Calculated properties

Q: What does HSE06 give for CuFeCr₄Se₈ [F4̄3m, cubic]?
A: The electronic dielectric constant is 12.7, the index of refraction (n) is 3.56, the birefringence is 0.000, the optical reflectivity at photon energies below E_g is 0.315 and the high-frequency polarizability α_∞ is 54.1 Å³ per formula unit.

Q: What does HSE06 give for Sr₂NbVO₆ [C2/m, monoclinic]?
A: The electronic dielectric constant is 4.97, the index of refraction (n) is 2.23, the birefringence is 0.026, the optical reflectivity at photon energies below E_g is 0.145 and the high-frequency polarizability α_∞ is 16.9 Å³ per formula unit.

Task: estimate the r2SCAN and PBEsol+U result for FeMo₃S₄ [P1̄, triclinic].
Answer: electronic dielectric constant 22.2, ε_ionic 11.3, index of refraction (n) 4.71, birefringence 1.919, optical reflectivity at photon energies below E_g 0.422 and high-frequency polarizability α_∞ 28.4 Å³ per formula unit

Task: estimate the HSE06 result for ZnPtTeO₆ [P4₂nm, tetragonal].
Answer: electronic dielectric constant 5.45, index of refraction (n) 2.33, birefringence 0.220, optical reflectivity at photon energies below E_g 0.160 and high-frequency polarizability α_∞ 14.1 Å³ per formula unit

Q: What does r2SCAN and HSE06 give for AgBiCuF₆ [C2/c, monoclinic] (remark: has imaginary modes)?
A: The electronic dielectric constant is 2.69, the index of refraction (n) is 1.64, the birefringence is 0.124, the optical reflectivity at photon energies below E_g is 0.059, the high-frequency polarizability α_∞ is 11.7 Å³ per formula unit and the highest infrared-active longitudinal optical mode frequency is 528 cm-1.

Task: estimate the r2SCAN result for Ba₃YB₉O₁₈ [P6₃/m, hexagonal] (remark: has imaginary modes).
Answer: electronic dielectric constant 2.83, index of refraction (n) 1.68, birefringence 0.111, optical reflectivity at photon energies below E_g 0.065, high-frequency polarizability α_∞ 34.4 Å³ per formula unit and highest infrared-active longitudinal optical mode frequency 1524 cm-1

Q: What does HSE06 give for Ba₃SeS₂ [Immm, orthorhombic]?
A: The electronic dielectric constant is 4.42, the index of refraction (n) is 2.10, the birefringence is 0.002, the optical reflectivity at photon energies below E_g is 0.126 and the high-frequency polarizability α_∞ is 25.8 Å³ per formula unit.

Q: What does HSE06 give for Ca₃P₃N₇ [P2/c, monoclinic]?
A: The electronic dielectric constant is 4.14, the index of refraction (n) is 2.04, the birefringence is 0.075, the optical reflectivity at photon energies below E_g is 0.116 and the high-frequency polarizability α_∞ is 19.6 Å³ per formula unit.

Q: What does r2SCAN give for SrB₄O₆F₂ [P1̄, triclinic]?
A: The electronic dielectric constant is 2.24, the ε_ionic is 2.49, the index of refraction (n) is 1.50, the birefringence is 0.125, the optical reflectivity at photon energies below E_g is 0.040 and the high-frequency polarizability α_∞ is 11.1 Å³ per formula unit.

Task: estimate the r2SCAN result for Li₁₀B₁₄O₂₅Cl₂ [F23, cubic].
Answer: electronic dielectric constant 2.69, ε_ionic 5.36, index of refraction (n) 1.64, birefringence 0.000, optical reflectivity at photon energies below E_g 0.059 and high-frequency polarizability α_∞ 38.1 Å³ per formula unit

Q: What does HSE06 give for cubic strontium fluoride [Fm3̄m, cubic]?
A: The electronic dielectric constant is 2.10, the index of refraction (n) is 1.45, the birefringence is 0.000, the optical reflectivity at photon energies below E_g is 0.034 and the high-frequency polarizability α_∞ is 3.11 Å³ per formula unit.
Experiment gives it an electronic permittivity of 2.07 (fluorite, 80 K) and a refractive index of 1.435 (at 750 nm).

Task: estimate the r2SCAN and r2SCAN+rVV10 result for SrAl₂Te₄ [I422, tetragonal].
Answer: electronic dielectric constant 6.60, ε_ionic 4.32, index of refraction (n) 2.57, birefringence 0.283, optical reflectivity at photon energies below E_g 0.193 and high-frequency polarizability α_∞ 35.9 Å³ per formula unit

Task: estimate the r2SCAN and HSE06 result for NiCN2 [P63/mmc].
Answer: electronic dielectric constant 5.47, ε_ionic 4.95, index of refraction (n) 2.34, birefringence 1.068, optical reflectivity at photon energies below E_g 0.161 and high-frequency polarizability α_∞ 5.60 Å³ per formula unit

Q: What does r2SCAN and r2SCAN+rVV10 give for Mg₄CdSe₅ [P3m1, trigonal]?
A: The electronic dielectric constant is 4.60, the ε_ionic is 2.59, the index of refraction (n) is 2.14, the birefringence is 0.008, the optical reflectivity at photon energies below E_g is 0.132 and the high-frequency polarizability α_∞ is 34.5 Å³ per formula unit.

Task: estimate the r2SCAN result for magnesium indium oxide [P4₁22, tetragonal].
Answer: electronic dielectric constant 4.01, ε_ionic 6.16, index of refraction (n) 2.00, birefringence 0.003, optical reflectivity at photon energies below E_g 0.112 and high-frequency polarizability α_∞ 10.5 Å³ per formula unit

Q: What does r2SCAN and r2SCAN+rVV10 give for CdBeTe₂ [Cm, monoclinic]?
A: The electronic dielectric constant is 7.35, the ε_ionic is 2.52, the index of refraction (n) is 2.71, the birefringence is 0.084, the optical reflectivity at photon energies below E_g is 0.213 and the high-frequency polarizability α_∞ is 18.1 Å³ per formula unit.

Q: What does r2SCAN and HSE06 give for GdBiO3 [Cm]?
A: The electronic dielectric constant is 4.12, the ε_ionic is 11.3, the index of refraction (n) is 2.03, the birefringence is 0.057, the optical reflectivity at photon energies below E_g is 0.115 and the high-frequency polarizability α_∞ is 10.5 Å³ per formula unit.

Task: estimate the HSE06 result for NaTmS₂ [R3̄m, rhombohedral].
Answer: electronic dielectric constant 4.61, index of refraction (n) 2.15, birefringence 0.237, optical reflectivity at photon energies below E_g 0.133 and high-frequency polarizability α_∞ 11.4 Å³ per formula unit

Task: estimate the r2SCAN and HSE06 result for Na5PuO6 [C2/m].
Answer: electronic dielectric constant 3.10, ε_ionic 8.25, index of refraction (n) 1.76, birefringence 0.027, optical reflectivity at photon energies below E_g 0.076 and high-frequency polarizability α_∞ 15.0 Å³ per formula unit

Task: estimate the r2SCAN and r2SCAN+rVV10 result for P₂TeSe₆ [R3, rhombohedral].
Answer: electronic dielectric constant 10.3, ε_ionic 11.9, index of refraction (n) 3.21, birefringence 0.787, optical reflectivity at photon energies below E_g 0.275 and high-frequency polarizability α_∞ 43.6 Å³ per formula unit

Task: estimate the r2SCAN result for Rb3YF6 [Fm-3m] (remark: has imaginary modes).
Answer: electronic dielectric constant 1.96, index of refraction (n) 1.40, birefringence 0.000, optical reflectivity at photon energies below E_g 0.028, high-frequency polarizability α_∞ 12.6 Å³ per formula unit and highest infrared-active longitudinal optical mode frequency 487 cm-1

Q: What does HSE06 give for Rb2Mo3O10 [C2/c]?
A: The electronic dielectric constant is 2.94, the index of refraction (n) is 1.72, the birefringence is 0.074, the optical reflectivity at photon energies below E_g is 0.069 and the high-frequency polarizability α_∞ is 24.9 Å³ per formula unit.

Q: What does HSE06 give for CsSO3F [P21/c]?
A: The electronic dielectric constant is 2.14, the index of refraction (n) is 1.46, the birefringence is 0.024, the optical reflectivity at photon energies below E_g is 0.035 and the high-frequency polarizability α_∞ is 7.40 Å³ per formula unit.
Experimentally, CsSO3F (phase not stated) has a refractive index of 1.4755 (at 589 nm, in the basal plane).

Task: estimate the r2SCAN result for CaAl₂SiO₆ [Cc, monoclinic].
Answer: electronic dielectric constant 3.00, ε_ionic 5.86, index of refraction (n) 1.73, birefringence 0.033, optical reflectivity at photon energies below E_g 0.072 and high-frequency polarizability α_∞ 10.0 Å³ per formula unit
Experimentally, CaAl2SiO6 (clinopyroxene, C2/c) has a refractive index of 1.71 (at 589 nm, least principal value).